* MgHf2O5 in Cmcm, No. 63: the study of doping limits (r2SCAN, against HSE06's band edges) n-type doping limit below the conduction-band bottom 0.77 eV, p-type doping limit above the valence-band top 2.21 eV
* Cu8Al3 in C2/m, No. 12: r2SCAN+rVV10 elongation of the equilibrium shape 1.03, flatness of the equilibrium shape 1, mean surface energy of the equilibrium shape 1.789 J/m², formation energy of a 5 nm particle -0.022 eV per atom, sphericity of the equilibrium shape 0.92
* ordered CdTe0.75S0.25 in Pmm2, No. 25: G0W0 from r2SCAN (with r2SCAN's spin-orbit coupling added) calculated least direct gap by G0W0 with spin-orbit coupling 1.38 eV, calculated excess of the least direct gap over the band gap by G0W0 with spin-orbit coupling 0.00 eV
* RbCo3O6 in C2/m, No. 12: r²SCAN magnetic moment 0.0 μB per atom